Q: What does RPBE give for GeTe in R3m (polar rhombohedral structure, in hydrostatic tension)?
A: The mean stress σ$_m$ in hydrostatic tension at 0.8% mean normal strain is 0.37 GPa, the mean stress σ$_m$ in hydrostatic tension at 2% mean normal strain is 0.79 GPa, the mean stress σ$_m$ in hydrostatic tension at 2.5% mean normal strain is 0.84 GPa, the mean stress σ$_m$ in hydrostatic tension at 3% mean normal strain is 0.91 GPa, the mean stress σ$_m$ in hydrostatic tension at 3.2% mean normal strain is 0.88 GPa and the mean stress σ$_m$ in hydrostatic tension at 3.5% mean normal strain is 0.84 GPa.

Task: estimate the r2SCAN with HSE06 band edges result for Pd on C's site in Si2CN4 in Aea2 (with the pure elements as reservoirs) (remark: not converged with the cell's size; not checked against measurements).
Answer: formation energy with the Fermi level at midgap 6.11 eV and favoured charge state with the Fermi energy at the middle of the band gap -1 e

Q: What does r2SCAN give for a Si dangling bond (backed by three Si) near the interface of SiO2 on Si(001) (0.7 Å into the Si from interface 2, total charge 0, reaction: Si-F + H2O → Si-OH + HF) (remark: one path at one site in one model; only H's modes are counted, with one too many at the saddle; not checked against measurements)?
A: The ZPE correction to E$_a$,fwd with ordinary hydrogen (protium) is -0.100 eV, the zero-point correction to the forward migration or reaction barrier for ²H is -0.071 eV, the ΔE$_{ZPE}$,rev (H) is -0.078 eV, the zero-point correction to the reverse barrier with deuterium is -0.055 eV, the ΔE$_{ZPE}$ (reaction, H) is -0.022 eV and the ZPE(final state) − ZPE(initial state), D isotope is -0.016 eV.

Q: What does HSE06 ΔSCF on r2SCAN geometries give for a Zn atom (neighbours O at 1.98, 2.02, 2.04 and 2.25 Å; H at 1.85 Å; nearest metal In at 3.09 Å; 1.85 Å from the defect) at an O vacancy holding one H (charge -1; as H on metal; the missing O was bonded to 2 In and 1 Zn; nearest metals In at 1.7 Å, Zn at 1.8 Å, In at 2.6 Å, Zn at 2.8 Å and In at 3.0 Å) in amorphous oxide of In and Zn in the atomic ratio 1:5 (remark: not checked against measurements; a learned potential made the glass; it may ionize in a larger cell; metals trap two of the electrons, and in HSE06 such forms are almost never as stable as charge +1; without the cell's charged background, about 0.2 eV higher per unit of positive charge)?
A: The E$_B$(Zn 2p) − ⟨E$_B$(Zn 2p, defect-free film)⟩ is -0.33 eV.

Q: What does r2SCAN+rVV10 give for the etch step (*N)2SiF2 + HF(g) + NH3(g) → (*N)SiF3 + *NH + NH3(g) (HF breaking the Si-N back bond, with NH3 as the proton's relay; once the site has reacted with 1 HF) on a-Si$_3$N$_4$ surface model with 4.3 NH$_2$ sites and 4.3 NH sites per nm² (cleavage of the 1.71 Å bond of the Si initially coordinated by F at 1.59 and 1.60 Å and N at 1.71 and 1.73 Å, cell area 1.16 nm²) (remark: one patch of a glass that a learned potential made; one site of one small amorphous model; the surface is metastable, as it has a lower form)?
A: The ZPE correction to E$_a$ (adsorbed state → TS) is -0.03 eV, the zero-point energy correction to the TS energy with respect to the isolated reactants is 0.12 eV and the ZPE correction to the coadsorption energy of both molecules before reaction is 0.15 eV.

Q: What does harmonic transition-state theory on RPBE//rev-vdW-DF2 give for the reaction Rh(acac)(cod)* → Rh(acac)* + cod* on Rh(111) precovered with 4.5 C2H5 per nm² (1.57 nm² cell, acac: acetylacetonate, cod: 1,5-cyclooctadiene) (remark: may be too fast, as any rise to the separated fragments isn't counted)?
A: The log10 of the reactive uptake coefficient at 300 °C, excluding site blocking by the layer is -46.7.

Q: What does r2SCAN with semicore states give for an O atom (bonded to 2 Ga at 1.79 Å) in amorphous Ga-Zn oxide (Ga:Zn = 2:1) (defect-free, quenched sample 7) (remark: such values missed their lab check; a learned potential made the glass)?
A: The ¹⁷O QCC (C_Q) is -5.17 MHz.

Task: estimate the PBEsol on r2SCAN geometries result for an extra Mo atom in amorphous As2Se3 (charge 0, mean over cells' lowest sites) (remark: not checked against measurements; a learned potential made the glass; the guest binds to a flaw of the glass in some cells; the glass settled further in some cells).
Answer: formation energy in the Mo-rich limit (bulk Mo reference) -0.33 eV and solution energy (atomic Mo reference) -7.45 eV

Task: estimate the rev-vdW-DF2 result for the reaction Al(CH3CH(CH2)CH3)3(g) + 1/3 [CuI]3(g) → Cu(s) + Al(CH3CH(CH2)CH3)2I(g) + CH3C(CH2)CH3(g) + 1/2 H2(g) (remark: this method missed its lab check, putting depositions too far uphill).
Answer: ΔE$_{elec}$ of reaction -0.30 eV, ΔG at 200 °C with each gas at 1 bar -1.25 eV, ΔG at 300 °C with each gas at 1 bar -1.42 eV and ΔG at 400 °C with each gas at 1 bar -1.60 eV

Task: estimate the r2SCAN+rVV10+SOC result for Sb on Se's site in free-standing monolayer 1T-SnSe2 (remark: depends on the cell's size; such values missed their lab check).
Answer: (−/0) defect level above the top of the valence band 1.02 eV, (−/0) defect level below the bottom of the conduction band 0.05 eV and ε(0/-1) − E$_{vac}$ -5.27 eV

Q: What does r2SCAN with semicore states give for the 78 O atoms in amorphous oxide of Ga and Zn in the atomic ratio 1:5 (melt-quench model no. 6, without defects) (remark: such values missed their lab check; a learned potential made the glass)?
A: The mean abs(C_Q) of O-17 over all sites is 2.86 MHz, the average absolute nuclear quadrupole coupling constant (C_Q) of ¹⁷O for the 17 sites with 3-fold metal coordination is 4.26 MHz and the average absolute nuclear quadrupole coupling constant (C_Q) of ¹⁷O for the 59 sites with 4-fold metal coordination is 2.45 MHz.

Task: estimate the HSE06 on r2SCAN geometries result for an O atom (bonded to 3 In and 1 Ga; 2.37 Å from the defect) at interstitial H (charge -1; as a hydroxyl; nearest metals In at 2.1 Å, In at 2.4 Å, In at 2.4 Å, In at 2.7 Å and In at 2.8 Å) in amorphous oxide of In and Ga in the atomic ratio 2:1 (remark: such values missed their lab check; a learned potential made the glass; the structure isn't a minimum in HSE06; it may ionize in a larger cell; metals trap two of the electrons, and in HSE06 such forms are almost never as stable as charge +1).
Answer: ¹⁷O QCC (C_Q) 2.98 MHz

Task: estimate the HSE06 on r2SCAN geometries result for an In atom (neighbours O at 2.16, 2.16, 2.17, 2.20 and 2.22 Å; H at 1.85 Å; nearest metal Zn at 3.08 Å; 1.85 Å from the defect) at interstitial H (charge -1; as H on metal; nearest metals In at 1.9 Å, In at 1.9 Å, In at 3.1 Å, In at 3.3 Å and Zn at 3.4 Å) in amorphous In-Zn oxide (In:Zn = 5:1) (remark: such values missed their lab check, which had only other elements; a learned potential made the glass; usually not the lowest form at this charge; the sign means little, as η is near 1).
Answer: C_Q (e²qQ/h) of ¹¹⁵In -123 MHz and quadrupole asymmetry parameter η 0.93

Q: What does rev-vdW-DF2 on r2SCAN+rVV10 geometries give for the reaction Hf-O + NH3 → Hf-NH2 + H-O of one molecule with one Hf-O bond in Hf$_2$Si$_2$O$_5$N$_2$ with an amorphous structure (one reaction site selected for a low transition state, bond length 2.24 Å, 6 O on the attacked Hf, 1 Si and 2 Hf on the leaving O, angles to that bond at O of 98° and 142°) (remark: barely checked against measurements; a learned potential made the glass; other bonds change too; probably about 0.2 eV too low, to judge by coupled cluster on molecules; the search is unsure in glasses with a metal; includes the molecule's move from another atom, where it may react more easily)?
A: The E$_{TS}$ − E(lowest state of the molecule beside the bond) is 0.30 eV.

Task: estimate the ωB97M-V/SMD//B3LYP-D4 result for HF-induced splitting of Ge(OH)$_3$-SiH$_3$ (SiGe model cluster) at its Ge–Si bond with H$_3$O⁺ as co-reactant under aqueous conditions (1 M pre-complexed etchant, +3 explicit H2O, associative route) (remark: this method missed its lab check).
Answer: free energy of the pre-reaction complex with respect to the isolated reactants at 25 °C 15.2 kJ mol⁻¹, free energy of activation from the separated reactants to the first transition state at 25 °C (Ge–F bond formation with 2 hydrogen transfers) 30.0 kJ mol⁻¹, ΔG(INT) vs. separated reactants (adduct, 25 °C) 6.7 kJ mol⁻¹, free energy of the second transition state (Ge–Si bond breaking and 3 hydrogen transfers) with respect to the isolated reactants at 25 °C 193.7 kJ mol⁻¹ and ΔG of the product complex vs. separated reactants (25 °C) -2.4 kJ mol⁻¹

Q: What does transition-state theory on r2SCAN+rVV10 give for an isolated Ti adatom at a close-packed step edge of Pt(100) (remark: this method missed its lab check on barriers; the adatom is metastable, as it's lower once it enters or rearranges the surface; the program warned about an electronic state; the prefactor is assumed, and may be tenfold off)?
A: The Γ$_{ex}$ per path for step descent at 25 °C is 1.2e+06 s⁻¹, the Γ$_{ex}$ per path for step descent at 100 °C is 2.4e+07 s⁻¹, the Γ$_{ex}$ per path for step descent at 250 °C is 7.5e+08 s⁻¹ and the Γ$_{ex}$ per path for step descent at 400 °C is 5.1e+09 s⁻¹.

Q: What does rev-vdW-DF2 give for an ordered monolayer of the thiol C8H18S (R-SH → RS* + ½ H2, R = octyl) on clean Nb(110) (grafting density 4.34 molecules/nm², 1 per simulation cell) (remark: not checked against measurements)?
A: The SAM formation energy per molecule vs the unfunctionalized surface and gas-phase precursor (negative if exothermic) is -3.35 eV, the grafting energy per unit area from the vapour onto the ungrafted surface (negative = favourable) is -14.6 eV/nm² and the bare-substrate work function is 4.68 eV.

Task: estimate the PBEsol ΔSCF on r2SCAN+rVV10 geometries result for an S atom (in FeHS; bonded to H and Fe; accepting an H bond from O) of the adsorbed product of the step O-Fe(C5H5)* + H2S → O-Fe(SH)* + CpH (earlier: FeCp2 binds at O-H and loses Cp as CpH) on OH-terminated α-cristobalite SiO$_2$(101) bearing 4.9 single Si–OH groups per square nanometer (surface concentration Γ = 0.61 nm⁻²) (remark: its lab check passed, but had no case like this; the product may have lower forms; less sure, as electrons probably drifted into a level that the hole pulls down).
Answer: S 2p3/2 BE (vs. E$_{vac}$ of the adsorbate-free surface, one-point calibration to experiment) 168.18 eV

Q: What does collision theory for hard spheres 5 Å across give for the gas-phase abstraction Pt(CH3)2(cod) + F → Pt(cyclo[CH2CH2CHCHCH2CHCHCH])(CH3)2 + HF (cod: 1,5-cyclooctadiene) (remark: not checked against measurements; no saddle was found, and the real rate may be far lower; one step's saddle wasn't found in DFT)?
A: The upper bound on log10 k$_{HPL}$ at 100 °C (k in cm³/molecule/s) is -9.3, the upper bound on log10 k$_{HPL}$ at 200 °C (k in cm³/molecule/s) is -9.2, the upper bound on log10 k$_{HPL}$ at 300 °C (k in cm³/molecule/s) is -9.2 and the upper bound on log10 k$_{HPL}$ at 400 °C (k in cm³/molecule/s) is -9.2.

Q: What does PBEsol on HSE06 geometries give for S$_{O}$ in monoclinic ZrO$_2$ in P2$_1$/c, monoclinic (charge +1, spin 1/2, on the O site with 3 Zr at a mean 2.09 Å, about C1 symmetry, nucleus: Zr with 6 O at 2.07 to 2.20 Å and 1 S at 2.47 Å, 2.47 Å from the atom with the most spin) (remark: this charge is never the stable one; the isotropic part lacks core polarization)?
A: The ⁹¹Zr anisotropic hyperfine coupling constant b (A∥ = a + 2b) is 0.43 MHz.

Task: estimate the r2SCAN-D4/SMD//B3LYP-D4 result for the aqueous cleavage of the Ge-Ge bond of Ge(GeH3)(OH)2-GeH3 (a cluster model of germanium) by HF (2 further explicit waters, etchant at 1 mol/L, direct path with no adduct) (remark: this method missed its lab check).
Answer: free energy of the pre-reaction complex with respect to the isolated reactants at 25 °C 13.1 kJ mol⁻¹, free energy of transition state TS1 above the separated reactants, Ge-F formation, Ge-Ge breaking and transfer of 2 H, 25 °C 127.1 kJ mol⁻¹, ΔG of the intermediate vs. separated reactants (bond broken, new group bound to the center, 25 °C) 114.4 kJ mol⁻¹ and ΔG of the product complex vs. separated reactants (25 °C) -2.9 kJ mol⁻¹

Q: What does rev-vdW-DF2//r2SCAN+rVV10 give for the etch step Cl2(g) → Cl (on a further Si) + Cl (on a further Si), with the surface's Si-Si and Si-Si parted, and Si-F formed (the first reaction of Cl2 near the Si-Si back bond of (*Si)SiF3; once the site has reacted with 2 F2) on F-terminated Si(111) (one F per surface Si atom) (1.15 nm² surface cell) (remark: not checked against measurements; an adsorbed atom starts beneath the surface)?
A: The pre-reaction adsorption energy (negative = favorable) is -0.18 eV.

Task: estimate the harmonic transition-state theory on RPBE//rev-vdW-DF2 result for the reaction Sc(Me-amd)Cp2* → ScCp2* + Me-amd* on Al/Sc-terminated Al3Sc(111) precovered with 2.0 (Cp) per nm² (2.03 nm² cell, Me-amd: N,N'-dimethylacetamidinate) (remark: the barrier may be too high, as the path starts above the reactants' lowest state; the layer rearranges into a higher form than its reference, and a lower one may exist; DFT didn't follow the whole path; may be too fast, as any rise to the separated fragments isn't counted).
Answer: log10 of the reactive uptake coefficient at 300 °C, excluding site blocking by the layer -42.7

Q: What does r2SCAN+rVV10 give for the reaction O-SiMe3* + [AlMe2(OiPr)]2 → O-Al2Me3(OiPr)2* + SiMe4 (inhibitor's displacement; following O-H* + SiMe3(NMe2) → O-SiMe3* + HNMe2; the grafted Si is bonded to one O of the surface) on hydroxylated alpha-Al$_2$O$_3$ (0001) surface with 15.3 bridging OH groups per square nanometre (1.37 nm² surface cell) (remark: not checked against measurements)?
A: The forward reaction barrier from the adsorbed state is 3.92 eV, the energy of the transition state above the separated reactants is 2.91 eV, the reverse barrier from the adsorbed products is 4.32 eV and the energetic span of the reaction path, desorption included (largest rise from any state to a later one) is 3.92 eV.